r²SCAN with semicore states gives an O atom (bonded to 2 Ga and 1 Zn at 1.82 to 1.96 Å) in non-crystalline In–Ga–Zn oxide with [In]:[Ga]:[Zn] = 1:2:1 (defect-free quenched configuration #5) (remark: such values missed their lab check; a learned potential made the glass; the sign means little, as η is near 1) a C_Q(¹⁷O) of -4.27 MHz. r²SCAN predicts that an O atom (bonded to 3 Ga; 2.86 Å from the defect) at an O vacancy holding one H (charge +1; as H on metal; the missing O was bonded to 3 Ga; nearest metals Ga at 1.6 Å, Ga at 2.8 Å, Ga at 3.0 Å, Ga at 3.1 Å and Ga at 3.3 Å) in amorphous Ga2O3 (remark: such values missed their lab check; a learned potential made the glass) has a C_Q(¹⁷O) of 4.73 MHz and a quadrupolar asymmetry of 0.18. r²SCAN predicts that an O atom (of a hydroxyl; neighbours Zn at 1.92 Å (which has 4 O), Zn at 2.04 Å (4 O), In at 2.35 Å (6 O); H at 1.000 Å; 1.0 Å from the defect) at interstitial H (charge -1; as a hydroxyl; nearest metals Zn at 2.3 Å, Zn at 2.4 Å, In at 2.8 Å, Zn at 3.0 Å and In at 3.0 Å) in In-Zn-O in the amorphous phase (In:Zn at. ratio 1:2) (remark: such values missed their lab check; a learned potential made the glass; it may ionize in a larger cell; metals trap two of the electrons, and in HSE06 such forms are almost never as stable as charge +1) has a C_Q(¹⁷O) of -3.95 MHz and a quadrupolar asymmetry of 0.34. HSE06 on r²SCAN geometries predicts that an O atom (bonded to 2 In and 2 Ga; 3.02 Å from the defect) at an O vacancy (charge +2; the missing O was bonded to 1 In and 2 Ga; nearest metals Ga at 1.8 Å, In at 2.1 Å, Ga at 2.6 Å, Ga at 3.2 Å and In at 3.3 Å) in In-Ga-O in the amorphous phase (In:Ga at. ratio 1:2) (remark: such values missed their lab check; a learned potential made the glass; includes a lasting rearrangement of the glass; the sign means little, as η is near 1) has a C_Q(¹⁷O) of -1.66 MHz. LAK on r²SCAN geometries gives an O atom (bonded to 1 Ga and 3 Zn; 3.08 Å from the defect) at interstitial H (charge +1; as a hydroxyl; nearest metals Zn at 2.5 Å, Zn at 2.5 Å, Zn at 2.5 Å, Zn at 2.8 Å and Zn at 2.8 Å) in amorphous Ga-Zn oxide (Ga:Zn = 1:2) (remark: such values missed their lab check; a learned potential made the glass) a C_Q(¹⁷O) of -2.33 MHz. LAK on r²SCAN geometries predicts that an O atom (bonded to 1 In, 1 Ga and 1 Zn at 1.83 to 2.11 Å) in non-crystalline In–Ga–Zn oxide with [In]:[Ga]:[Zn] = 2:3:1 (defect-free quenched configuration #3) (remark: such values missed their lab check; a learned potential made the glass) has a C_Q(¹⁷O) of 4.67 MHz. HSE06 on r²SCAN geometries gives an O atom (bonded to 2 In and 1 Zn; 3.41 Å from the defect) at interstitial H (charge +1; as a hydroxyl; nearest metals In at 2.6 Å, Ga at 2.7 Å, In at 2.7 Å, In at 3.3 Å and In at 3.4 Å) in non-crystalline In–Ga–Zn oxide with [In]:[Ga]:[Zn] = 10:1:1 (remark: such values missed their lab check; a learned potential made the glass; includes a lasting rearrangement of the glass) a C_Q(¹⁷O) of 5.20 MHz. HSE06 on r²SCAN geometries gives an O atom (bonded to 4 In; 3.41 Å from the defect) at interstitial H (charge -1; as a hydroxyl; nearest metals In at 2.6 Å, In at 2.8 Å, In at 2.8 Å, In at 2.8 Å and In at 2.8 Å) in In-Zn-O in the amorphous phase (In:Zn at. ratio 5:1) (remark: such values missed their lab check; a learned potential made the glass; it may ionize in a larger cell; metals trap two of the electrons, and in HSE06 such forms are almost never as stable as charge +1; includes a lasting rearrangement of the glass) a C_Q(¹⁷O) of 1.41 MHz.